| formula | space group | system | method | remark | isotropic HFCC for lanthanum-139 [MHz] | anisotropic ¹³⁹La hyperfine coupling constant b (A∥ = a + 2b) [MHz] |
|---|---|---|---|---|---|---|
| hexagonal La₂O₃ | P-3m1 | pair made of an O vacancy defect and an Y substitutional on La, charge -1, spin 1/2, on the O site with 6 La at a mean 2.73 Å, about C1 symmetry, nucleus: La with 7 O at 2.31 to 2.76 Å, 6.74 Å from the atom with the most spin | HSE06 hybrid DFT | this charge is never the stable one; the defect's images may have set the spin's place; the isotropic part lacks core polarization | 17.7 | -0.30 |